r2SCAN on HSE06 geometries run on rutile SnO2 (P4_2/mnm, No. 136), Ta_Sn–Zn_Sn center, charge 0, spin 1/2, about Cs symmetry, nucleus: Sn with 6 O at 2.01 to 2.08 Å, 4.7 Å from the atom with the most spin (remark: the isotropic part lacks core polarization) finished: isotropic ¹¹⁹Sn hyperfine coupling a = 23.3 MHz, axial ¹¹⁹Sn hyperfine coupling b (A∥ = a + 2b) = 0.41 MHz